Computed values

Crystal; Space group; Case; Theory; Remark; N(E) within ~0.2 eV of E_F [states/eV per atom]
ScRu2Bi; Fm-3m; (110) surface, 9.1 Å film; HSE12s+SOC; doubtful; 0.285
molybdenum ruthenium silicide (MoRu3Si2); -; film, in (110) orientation,, about 8 Å thick (on the ordered crystal's own axes), with Ni for the outermost Ru; HSE06; -; 0.245